Al substituting for Si in plane 2 (site 1, 4 Si neighbors) at the a-Ti0.33Si0.67/Si interface, sample 2 by a tunnelling model on r2SCAN (VASP, relaxed) → log₁₀ of the contact resistance-area product in Ω·cm² -9.18